First-principles data

At the GGA-PBEsol level, Mn₂CoAl [P4mm, no. 99] (remark: doubtful) shows a bulk modulus of 192 GPa. According to PET-OMat-S (machine-learned potential), Mg₂Cd₂Zn₂TeSe₅ [Pm, no. 6] has a bulk modulus of 44 GPa. According to GGA-PBEsol, LaCuGa₂ [R3̄m, no. 166] has a bulk modulus of 81 GPa. According to HSE, IrGe₂ [I4/mcm, no. 140] has a bulk modulus of 183 GPa. According to r²SCAN, SnGeSi₄ [Imm2, no. 44] has a bulk modulus of 80 GPa. At the MACE-MPA-0 (machine-learned potential) level, Hf₄AsC₂S [P6̄m2, no. 187] shows a bulk modulus of 172 GPa. According to MACE-MPA-0 (machine-learned potential), Sc2Te [P-3m1] has a bulk modulus of 50 GPa. According to MEAM (force field), PdAl₂ [P6̄2m, no. 189] has a bulk modulus of 128 GPa. At the GGA-PBEsol level, InGa3P2Sb2 [R3m] shows a bulk modulus of 59 GPa. According to MACE-MPA-0+D3(BJ) (machine-learned potential), LiAgIn₂Se₃S [P1, no. 1] has a bulk modulus of 43 GPa. According to MACE-MPA-0 (machine-learned potential), AuMn2Zn [I-4m2] (remark: not the ground state) has a bulk modulus of 99 GPa. At the PET-MAD-S 1.6+D3(BJ) (machine-learned potential) level, Al₄PAs₃ [P4̄m2, no. 115] shows a bulk modulus of 73 GPa.